Calculations on HfO2 (Pca21) with SevenNet-l3i5 (machine-learned potential) yield an E − E(P21/c) of 27.07 meV atom⁻¹.